r2SCAN predicts that Cu₃NbS₂O₂ (Cmm2) has a density of 4.160 g/cm³, a mean distance to the nearest neighbour of 2.104 Å, a lattice constant a of 7.294 Å, a lattice constant b of 7.807 Å, a lattice constant c of 5.323 Å and a mean distance from the O site to its 4 nearest neighbours of 2.144 Å.

PBE gives Pd6GeSi5 (Pmm2) (on the lattice of Ni6GeSi5) a density of states within about 0.4 eV of the Fermi level of 0.207 states/eV per atom.

PBE predicts that strontium hafnium oxide (SrHfO₃) (Cmcm) (-0.5% uniaxial strain along [100]) has a mean electron mass of 0.58 electron masses.

PBEsol predicts that Sn₂SiGeO₈ (Pmmm) (+2% biaxial strain in the (001) plane) has a lattice constant a of 3.069 Å, a lattice constant b of 6.543 Å, a lattice constant c of 6.489 Å, a density of 5.941 g/cm³, a mean distance to the nearest neighbour of 1.929 Å and a shortest distance from Si to its first shell of neighbours of 1.846 Å.